Computed values

At the PBEsol level, Al1 Ga1 P1 Sb1 in I2_12_12_1 (+1.8% shear strain between [100] and [001]) shows a calculated band-gap energy of 0.38 eV.